Compound & Symmetry & Case & Theory & Remark & Result & experimental value \\
\hline
Ca3N2 & P-3m1 & -1.2% biaxial strain in the (10-10) plane & AM05 & - & calculated min. direct gap 2.109 eV & unstrained Ca3N2 (α, anti-bixbyite, Ia-3): band gap 1.55 eV \\
PdCu3 & P63/mmc & - & DFT-PBEsol & - & formation enthalpy -0.08 eV per atom & - \\
Zr2PdAs3 & P-4m2 & - & DFT-HSE06 & - & calculated energy gap 0.00 eV & - \\
Sc$_3$GaSe$_4$Te$_2$ & No. 5 & - & rev-vdW-DF2 & - & formation enthalpy -1.23 eV per atom & - \\
NbCo3Al2 & P4/mmm & at 5 GPa & SevenNet-0 (machine-learned potential) & without LO-TO splitting & highest Γ-point phonon frequency 365 cm-1 & - \\
Hf2ZrCN2 & P3m1 & +3% uniaxial strain along [11-20], other dimensions held & HSE12s & - & calculated energy gap 0.00 eV & - \\
lanthanum yttrium oxide & No. 156 & 1/1 SL & DFT-HSE06 & - & calculated energy gap 5.55 eV & - \\
Ca$_3$Pt$_2$Au & No. 123 & - & MACE-MPA-0 (machine-learned potential) & - & min. optical phonon freq. at Γ (imag. as negative) 49.13 cm-1 & - \\
BiCuO$_2$ & No. 194 & - & evGW0@r2SCAN & - & calculated energy gap 0.99 eV & - \\
W2Ru & P4/mmm & on the lattice of Ta2Ru & DFT-HSE06 & - & electronic density of states near the Fermi level (within about 0.2 eV) 0.980 states/eV per atom & - \\
BaLaHf$_2$O$_6$ & No. 123 & - & DFT-HSE06 & - & V/N 14.2 Å^3/atom & - \\
tantalum disilicide & No. 63 & - & DFT-PBEsol & without LO-TO splitting & highest Γ-point phonon frequency 440 cm-1 & - \\